monoclinic HfO2 (P21/c), S on O's site next to interstitial H, on the O site with 3 Hf neighbours at a mean 2.08 Å, net spin 1 μB at charge 0 and 0 μB at charge -1; HSE06 hybrid DFT (remark: one charge is never the lowest (negative U); the host also self-traps holes; from an extrapolated curve; such barriers missed their lab check, and real ones can be far lower); classical capture barrier from the configuration-coordinate curves (hole capture at charge -1) 0.44 eV